With RPBE, we obtain for Al transport along the Σ5 (001) twist grain boundary in fcc Ir (remark: the same calculation in r2SCAN missed its lab check) an energy barrier for migration along [310] of the pair formed by Al on an Ir site and an Ir vacancy of 1.04 eV, an energy barrier for migration along [-130] of the pair formed by Al on an Ir site and an Ir vacancy of 1.06 eV, an aluminum interstitial or interstitialcy migration barrier in the [310] direction of 1.18 eV and an aluminum interstitial or interstitialcy migration barrier in the [-130] direction of 1.16 eV.